Computed values

Compound; Symmetry; System; Theory; Density of states within about 0.2 eV of the Fermi level [states/eV per atom]; Mean Fermi velocity [10⁵ m/s]
HfZrN2; P4/mmm; +2.4% biaxial strain in the (001) plane; optB88-vdW; 0.324; 9.742